Compound & Symmetry & Method & Result \\
\hline
ScFeAl2 & Cmcm & DFT (r2SCAN) & K0 97 GPa \\
MgAlPO & P2 & r2SCAN+rVV10 & computed electronic band gap 1.6 eV \\